First-principles data

- SiO₂ on InGaZnO₄ (both amorphous), O vacancy (charge +2; 3.2 Å into the amorphous SiO2 from the interface; nearest its centre are O at 2.5 Å, Si at 2.8 Å and O at 3.0 Å) in a stack: PBEsol on HSE06 geometries (remark: atoms' shifts narrowly missed their lab check; one small model of the interface; includes a wider rearrangement of the stack; atoms move off their sites) defect-induced initial-state ΔE_B(O 1s) for one atom at a distance of 2.5 Å from the defect center 1.77 eV, defect-induced initial-state ΔE_B(Si 2p) for one atom at a distance of 2.8 Å from the defect center 2.09 eV, defect-induced initial-state ΔE_B(O 1s) for one atom at a distance of 3.0 Å from the defect center 0.44 eV, defect-induced chemical shift of the oxygen 1s binding energy (initial state, one atom, 3rd highest value among 3 environments at 3.1 Å from the defect centre) 0.85 eV, initial-state O 1s core-level shift (CLS) in binding energy due to the defect for a single atom at 3.1 Å from its centre (2nd highest in value of 3 inequivalent sites there) 1.33 eV, initial-state O 1s core-level shift (CLS) in binding energy due to the defect for a single atom at 3.1 Å from its centre (highest in value of 3 inequivalent sites there) 1.85 eV